compound  space group  system  method  surface formation energy [J/m^2]
InAlPAs  Cm, monoclinic  (010)-oriented surface, 6.1 Å film  r2SCAN  0.81